CaSnTeO₆ (P312, trigonal)
functional: PET-MAD-S 1.6 (machine-learned potential)
volume: 14 Å³/atom

Zn₂Hg₄Se₅Te (P3m1, trigonal), +2% (101̄0) biaxial strain
functional: r²SCAN
volume: 29 Å³/atom

Co₂Sn₃Ge (Pn3̄m, cubic)
functional: LDA
volume: 18 Å³/atom

Hf₂Si (I4/mcm, tetragonal)
functional: HSE06
volume: 19 Å³/atom

Au₂ZrCl₆ (P3̄m1, trigonal)
functional: r²SCAN
volume: 35 Å³/atom

TiAg₃S₄ (P4̄3m, cubic)
functional: MACE-MPA-0 (machine-learned potential)
volume: 28 Å³/atom

Zr₂Ge (I4/mcm, tetragonal)
functional: PET-MAD-S 1.6 (machine-learned potential)
volume: 20 Å³/atom

In₂AlGaS₄ (I4̄2m, tetragonal)
functional: rMS-RPBEl
volume: 24 Å³/atom

SrZn2CdGa (I4mm)
functional: PET-MAD-S 1.6 (machine-learned potential)
volume: 22 Å³/atom

VMo7 (P4/mmm)
functional: BLYP
volume: 16 Å³/atom

SnGeSi4 (I-4m2)
functional: GGA-PBEsol
volume: 23 Å³/atom

MgCd3O4 (P-43m)
functional: PET-OMAD-S (machine-learned potential)
volume: 15 Å³/atom

Ca2MgSe3 (Cc)
functional: vdW-DF-cx
volume: 32 Å³/atom

TiPdPtGa (F4̄3m, cubic)
functional: LDA
volume: 15 Å³/atom

MgCd₂HgSeTe₃ (Cm, monoclinic)
functional: MACE-MPA-0+D3(BJ) (machine-learned potential)
volume: 33 Å³/atom

Hf₂CoN (Cmcm, orthorhombic), -2.4% [010] uniaxial strain
functional: GGA-PBEsol
volume: 13 Å³/atom